Calculations on the initial uptake of tricarbonyl(trimethylenemethane)ruthenium after the inhibitor butanal (100 Pa; a layer with a one-molecule gap in each cell wherever it stays) on bare Ru(0001) as against amorphous Al₂O₃ with 7.2 × 10¹⁴ OH/cm² (precursor gas at 10 Pa) with transition-state theory on r2SCAN+rVV10 (no better than guessing on published processes) (remark: this method missed its lab check on sticking probabilities; first steps on ideal surfaces, not a film's selectivity; one patch of a glass that a learned potential made; the limits are for a further step that takes 1 s or no time; the slab has a lower form; this approach missed its lab check on selectivity; uptake on Al2O3 is rough; uptake on Ru(0001) is rough) yield a lower bound on log10 of the ratio of uptake rates, Ru(0001) to Al₂O₃, at 150 °C of 8.3, a lower bound on log10 of the ratio of uptake rates, Ru(0001) to Al₂O₃, at 250 °C of 7.3, a lower bound on log10 of the ratio of uptake rates, Ru(0001) to Al₂O₃, at 350 °C of 6.5, an upper limit of log10(R_Ru(0001)/R_Al₂O₃) for uptake at 150 °C of 10.6, an upper limit of log10(R_Ru(0001)/R_Al₂O₃) for uptake at 250 °C of 9.2 and an upper limit of log10(R_Ru(0001)/R_Al₂O₃) for uptake at 350 °C of 9.5.